Simulation summary

Q: What does harmonic transition-state theory on r²SCAN+rVV10//rev-vdW-DF2 give for the CHCHC* fragmentation step giving CHC* + CH* on an Co(0001) slab (remark: the same calculation in rev-vdW-DF2 missed its lab check on barriers; the barrier may be too low, as DFT didn't follow the whole path)?
A: The log10(kf/s⁻¹) at 200 °C is 3.8, the log10(kf/s⁻¹) at 300 °C is 5.4, the log10(kf/s⁻¹) at 400 °C is 6.6 and the 300 °C reverse rate constant per site at unit coverages, log10(k/s⁻¹) is 4.5.

Task: estimate the harmonic transition-state theory on rev-vdW-DF2 result for the reaction Ir(MeCp)* + O* → Ir* + cyclo[C(CH3)(O)CHCHCHCH]* on Ir(111) (remark: this method missed its lab check on barriers; the saddle is only one stage's, and another may be higher; a much lower path may exist; DFT didn't follow the whole path).
Answer: log₁₀(k1/s⁻¹), forward step, per site with θ = 1 for each adsorbed reactant, T = 200 °C -8.9, log₁₀(k1/s⁻¹), forward step, per site with θ = 1 for each adsorbed reactant, T = 300 °C -5.3, log₁₀(k1/s⁻¹), forward step, per site with θ = 1 for each adsorbed reactant, T = 400 °C -2.8 and 300 °C reverse rate constant per site at unit coverages, log10(k/s⁻¹) 6.2

Q: What does harmonic transition-state theory on RPBE//rev-vdW-DF2 give for the reaction CCHCHCHC(C)CHC* → CCHC(C)CHCHCC* + H* on Ru(0001) precovered with 3.9 CO per nm² (1.02 nm² cell) (remark: the barrier may be too high, as the path starts above the reactants' lowest state)?
A: The log10(kf/s⁻¹) at 200 °C is -2.4, the log10(kf/s⁻¹) at 300 °C is 0.4, the log10(kf/s⁻¹) at 400 °C is 2.4 and the 300 °C reverse rate constant per site at unit coverages, log10(k/s⁻¹) is 3.7.

Task: estimate the harmonic transition-state theory on r²SCAN+rVV10//rev-vdW-DF2 result for NH3(a) → NH2(a) + H(a) on the Si-terminated (111) face of CoSi2 (remark: the same calculation in rev-vdW-DF2 missed its lab check on barriers; a stray imaginary mode, so a lower structure may lie near).
Answer: log10(kf/s⁻¹) at 200 °C 4.7, log10(kf/s⁻¹) at 300 °C 6.2, log10(kf/s⁻¹) at 400 °C 7.3, 300 °C reverse rate constant per site at unit coverages, log10(k/s⁻¹) 1.9 and common logarithm of the reaction probability per molecule striking the surface from the gas at 300 °C -0.7